First-principles data

formula  symmetry  system  method  remark  result
Ti$_{2}$TaNb$_{2}$N$_{5}$  #12  +1% biaxial strain in the (010) plane  PBEsol  -  cell length a 10.23 Å; b-axis length 3.015 Å; lattice constant c 7.598 Å; density 8.694 g cm⁻³; average nearest-neighbor distance 2.134 Å; shortest bond length from Ti to its first coordination sphere 2.111 Å
Ta$_{2}$NbVO$_{10}$  #6  +1% uniaxial strain along [100]  r2SCAN  -  strain energy 0.781 meV atom⁻¹; axial stress under uniaxial loading (tensile positive) 2.082 GPa
HfTi4Se10  P-3m1  -  optB88-vdW  -  density of states N(E) averaged over approximately E$_{F}$ ± 0.4 eV 0.273 states/eV per atom
Hf2Zr3C5  R-3m  -1.5% uniaxial strain along [1-100]  PBEsol  -  cell length a 3.250 Å; lattice constant c 40.37 Å; density 9.234 g cm⁻³; average nearest-neighbor distance 2.300 Å; shortest bond length from C to its first coordination sphere 2.291 Å; longest C–neighbour distance in the first coordination sphere 2.332 Å
NbMo$_{2}$S$_{3}$Se$_{3}$  #156  +1.5% biaxial strain in the (0001) plane  r2SCAN+D3(BJ)  -  density of states N(E) averaged over approximately E$_{F}$ ± 0.2 eV 0.288 states/eV per atom; strain energy 6.292 meV atom⁻¹; avg. in-plane stress (+ = tension) 3.587 GPa
WCo$_{3}$GeSi$_{3}$  #146  -  PBE  -  density of states N(E) averaged over approximately E$_{F}$ ± 0.2 eV 0.760 states/eV per atom
MnFe2Pt  Pmm2  -1.5% uniaxial strain along [010]  PBE  -  cell volume per atom 13 Å3/atom
hexagonal diamond Sn  -  -  PBEsol+SOC  -  density of states N(E) averaged over approximately E$_{F}$ ± 0.2 eV 0.071 states/eV per atom
zeta-Fe2N-type W$_{2}$C  -  -1.6% uniaxial strain along [001]  PBEsol  -  lowest optical phonon frequency at Γ (imaginary shown as negative) 107.3 1/cm
anti-La2O3-type Mg$_{3}$Sb$_{2}$  -  -3% biaxial strain in the (10-10) plane  SevenNet-0+D3(BJ) (machine-learned potential)  -  lowest optical phonon frequency at Γ (imaginary shown as negative) 77.84 1/cm
WMoN2  Pmm2  +3% biaxial strain in the (001) plane  PBEsol  -  calculated energy gap 0.0 eV
HfW$_{2}$N$_{3}$  #164  -  LDA  doubtful: it includes the strain energy of another functional's geometry  ΔH$_{f}$ -0.9 eV per atom
InAl2  Cmcm  -  PET-MAD-S 1.6 (machine-learned potential)  -  cell volume per atom 20 Å3/atom
Lu3Fe6Ni2Tl  P63/mmc  -  PBE  -  magnetic moment per atom 1.1 μB per atom
TiMoTe$_{4}$  -  two-dimensional (2D) nanosheet  PBEsol  -  vacuum work function 4.9 eV
Cu$_{2}$MgSiO$_{4}$  #164  at 3 GPa  PBE  -  cell volume per atom 11 Å3/atom